Simulation summary

PBEsol on HSE06 geometries predicts that a Ge–vacancy defect pair (Ge(La)–V(La)) in A-La₂O₃ (charge -1, spin 1/2, about C1 symmetry, nucleus: La with 7 O at 2.28 to 2.88 Å, 2.88 Å from the atom with the most spin) (remark: this charge is never the stable one) has a net spin on the atom (in its Voronoi cell) of -0.004 electrons.
HSE06 ΔSCF on r2SCAN+rVV10 geometries predicts that a C atom (in C3H6O; bonded to O and 2 C, and to O of the surface) of reacted acetone (turned into C3H7O2 (with OH from the slab, on Ti)) on hydroxylated anatase TiO₂(001) slab with 4.7 terminally bound OH per nm² of surface (at a coverage of 0.78/nm²) (remark: the real surface's full reconstruction is left out; other products may be lower) has a core-level C 1s binding energy (from the vacuum level of the adsorbate-free surface, calibrated to one measured line) of 293.61 eV.
r2SCAN gives La_i in amorphous Y₂Si₂O₇ (q = +2, ensemble mean over amorphous models, lowest-energy site in each) (remark: a learned potential made the glass; charge or spin leaves the guest in some cells) a Bader charge of La of 2.14 e and a net spin moment of 1 μB.
r2SCAN+rVV10//rev-vdW-DF2 predicts that SiH₂Cl on Si-terminated tetragonal WSi₂(112) in the presence of preadsorbed oxygen (12.9 × 10¹⁴ atoms/cm²) (supercell area of 1.24 nm²) (remark: the same calculation in rev-vdW-DF2 missed its lab check on clean surfaces; the surface itself rearranges; may include a further rebuilding of the surface) has a formation energy (against SiH4(g), HCl(g) and H2(g)) of -0.99 eV and a change in adsorption energy from the clean surface (positive if weaker) of 0.82 eV.
LDA gives Janus monolayer SnGeTe₂ of SnS type with Ge–Te in the top sublayer and Sn–Te in the bottom sublayer (structural relaxation initialized in a polar state) (remark: not checked against measurements) a valence band maximum relative to the vacuum above of -4.397 eV and a conduction band minimum relative to the vacuum above of -3.766 eV.
r2SCAN predicts that N on Ge's site with added H near the interface of GeO2 on Ge(001) (4.0 Å into the Ge from interface 1) (remark: one site in one model; not checked against measurements) has a binding energy (positive if bound) relative to a free H atom (charge 0 before and after) of 3.17 eV, a binding energy (positive if bound) relative to a free H atom (charge -1 before and after) of 2.70 eV, a binding energy (positive if bound) relative to a free H atom (Fermi level at the VBM of Ge) of 3.03 eV, a binding energy (positive if bound) relative to a free H atom (Fermi level at mid-gap of Ge) of 2.90 eV and a binding energy (positive if bound) relative to a free H atom (Fermi level at the CBM of Ge) of 2.77 eV.
DD-PBE0 on HSE06 geometries gives Zn on Al's site next to Zr on Al's site in alpha-Al2O3 (R-3c) (charge -1, spin 1/2, about C1 symmetry, nucleus: Zn with 6 O at 1.91 to 2.24 Å, part of the defect, 2.82 Å from the atom with the most spin) (remark: the isotropic part lacks core polarization) an isotropic ⁶⁷Zn hyperfine coupling a of -0.05 MHz and an axial ⁶⁷Zn hyperfine coupling b (A∥ = a + 2b) of 0.37 MHz.
r2SCAN predicts that polar Pca2₁ Hf₀.₇₅Zr₀.₂₅O₂ containing Ca on 3.12% of cation sites together with compensating O-site vacancies on 1.56% of O sites (fully relaxed (zero stress), one Hf₂₃Zr₈CaO₆₃ SQS realization, single ferroelectric domain, Voigt axes 1 ∥ long lattice vector and 3 ∥ P counted from fluorite) (remark: not checked against measurements) has a piezoelectric constant d33 of -1.5 pm/V, a piezoelectric constant d31 of -2.9 pm/V, a piezoelectric constant d32 of -2.3 pm/V, a piezoelectric constant d15 of -3.1 pm/V, a piezoelectric constant d24 of 6.8 pm/V and a piezoelectric constant d33,f of a clamped film (along c) of -3.07 pm/V.
HSE06-D3(BJ)//r2SCAN+rVV10 gives the ligand transfer F* + BCl3 → Cl* + BFCl2, which hands Cl to a top Cd atom (originally bonded to 7 F) on CdF2(111) (1.50 nm² cell) (remark: r2SCAN+rVV10 missed its lab check on barriers; a barrierless path may exist; a more strongly bound state lies off this path; the saddle may be that of another motion) an overall barrier (largest rise from any state to a later one, desorption included) of 0.28 eV.
r2SCAN on r2SCAN+rVV10 geometries gives a C atom (in C5H5Mg; bonded to H, 2 C and Mg; one of 5 alike) of the adsorbed product of the step N-H* + MgCp2 → N-Mg(C5H5)* + CpH on TiN(111), with a full layer of NH in the places of the next N (coverage 1.08 per nm²) (remark: an idealized termination; the product may have lower forms; the hole is probably overscreened in this small cell) a Bader charge of C (with the core hole, counting its charge) of -1.29 e and an adsorbate's gain of Bader electrons with the core hole (which overstates the charge transfer) of 0.45.
r2SCAN predicts that Y at the Cu(111)/α-quartz SiO₂(0001) coincidence interface with O-terminated SiO₂ (solute coverage 1 atom per 0.66 nm², 4:1 coincidence cell, 0° rotation, SiO₂ strained 2.8% and 2.8%) (remark: not checked against measurements; an idealized interface, with no sites tried inside the SiO2; may depend strongly on the coverage) has a segregation energy from a substitutional site in bulk Cu (negative if bound) (most stable site) of -5.37 eV.
HSE06-D3(BJ) on r2SCAN+rVV10 geometries gives a single H atom on a pristine freestanding 1H-WS₂ monolayer (remark: barely checked against measurements) a binding energy (at its deepest site, against the free atom, positive if bound) of 0.41 eV and an energy relative to ½ H2 (at its deepest site) of 1.85 eV.